Computed values

trigonal tellurium (P3121), +2% biaxial strain in the (0001) plane, other dimensions held; CHGNet 0.3.0 (machine-learned potential) (remark: doubtful: it relaxed to a cell whose proportions differ from the given one's by over 8%); strain energy per atom 2.300 meV per atom; average in-plane stress (σxx + σyy)/2 (tensile > 0) 0.313 GPa
SnScSbTe4, two-dimensional (2D) nanosheet; GGA-PBE (remark: doubtful); E_vac − E_VBM 4.48 eV
gamma′-Ni3Al (Pm-3m), at 16 GPa; PET-OMat-S (machine-learned potential); atomic volume 10.4 Å³/atom
Pt2NCl (P-4m2), -0.8% biaxial strain in the (001) plane; GGA-PBEsol; strain energy per atom 1.015 meV per atom; average in-plane stress (σxx + σyy)/2 (tensile > 0) -1.267 GPa
Na2MnCoAs2 (P-4m2); GGA-PBEsol (remark: doubtful); unit-cell edge length a 3.887 angstrom; cell length c 6.988 angstrom; density 4.870 g/cm^3; average nearest-neighbor distance 2.566 angstrom; min. Mn–1NN distance 2.371 angstrom; longest center-to-vertex distance in the Mn coordination polyhedron 2.371 angstrom
YScB2O6 (R-3), +1% biaxial strain in the (0001) plane; GGA-PBE; atomic volume 11.2 Å³/atom
orthorhombic PtSi (Pnma); GGA-PBEsol; longest center-to-vertex distance in the Pt coordination polyhedron 2.902 angstrom
Sr2ZrSnO6 (I4/m), +1.5% biaxial strain in the (001) plane, other dimensions held; GGA-PBEsol; strain energy per atom 5.810 meV per atom; average in-plane stress (σxx + σyy)/2 (tensile > 0) 4.808 GPa
lead aluminate (PbAl2O4) (Cc), on the lattice of PbGa2O4; GGA-PBE; average nearest-neighbor distance 1.859 angstrom; Al-site bond length averaged over the 4 nearest neighbours 1.791 angstrom
ordered Si0.5Sn0.25Ge0.25 (P-4m2); GGA-PBEsol; arithmetic mean of the Voigt and Reuss shear moduli 45.18 GPa; VRH Young's modulus 111.4 GPa; C11 134.8 GPa; C12 24.99 GPa; C13 47.43 GPa; C33 115.3 GPa
MnCo (Pm-3m), +3% biaxial strain in the (111) plane; PET-OMat-S (machine-learned potential); atomic volume 12.1 Å³/atom
W2MoN3 (P-6m2), +2% biaxial strain in the (0001) plane, other dimensions held; GGA-PBEsol; density of states N(E) averaged over approximately EF ± 0.2 eV 0.557 states/eV per atom; strain energy per atom 20.67 meV per atom; average in-plane stress (σxx + σyy)/2 (tensile > 0) 15.72 GPa
In2GaN3 (Cm); HSE06+D4; calculated lowest direct bandgap 1.058 eV
TaMoCo4Ni2 (Amm2), +1.6% biaxial strain in the (010) plane, other dimensions held; PET-OMat-S (machine-learned potential); strain energy per atom 9.595 meV per atom; average in-plane stress (σxx + σyy)/2 (tensile > 0) 7.789 GPa
Sr6GaAs5 (P63/mcm); PET-OMAD-S (machine-learned potential); incompressibility 30 GPa
ordered Sc0.5In0.5N (Pmn21), +1.6% uniaxial strain along [001]; GGA-PBEsol; minimum optical phonon frequency ω_min at the Γ point (imaginary modes negative) 94.41 cm⁻¹; average ε∞ 7.000; zero-frequency electronic refractive index (directional average) 2.646
Mo3CB2 (Amm2), on the lattice of Ta3CB2; GGA-PBEsol; density of states N(E) averaged over approximately EF ± 0.4 eV 0.506 states/eV per atom
ordered Mg0.5Zn0.5Cl2 (P-4m2), +1% uniaxial strain along [110]; r²SCAN+D3(BJ); unit-cell edge length a 3.767 angstrom; density 2.612 g/cm^3; average nearest-neighbor distance 2.308 angstrom; min. Zn–1NN distance 2.285 angstrom; longest center-to-vertex distance in the Zn coordination polyhedron 2.285 angstrom; mean strain normal to the load axis -0.518 %
Co2PdNi3 (P3m1); GGA-PBEsol; total magnetic moment per atom 0.94 μB/atom
FeRhPtAl (Pmmm), at 4.5 GPa; optB88-vdW; calculated Eg 0.00 eV
AgFe2Al3O8 (R3m); PBE+U; atomic volume 10.6 Å³/atom
wurtzite magnesium oxide (P63mc), +3% biaxial strain in the (11-20) plane, other dimensions held; vdW-DF; strain energy per atom 15.98 meV per atom; average in-plane stress (σxx + σyy)/2 (tensile > 0) 6.463 GPa
LiCaSb (P4/nmm), +1% biaxial strain in the (001) plane; WC; strain energy per atom 1.166 meV per atom; average in-plane stress (σxx + σyy)/2 (tensile > 0) 0.731 GPa
PbGeO2 (Cm), at 8 GPa; DFT-LDA; atomic volume 14.0 Å³/atom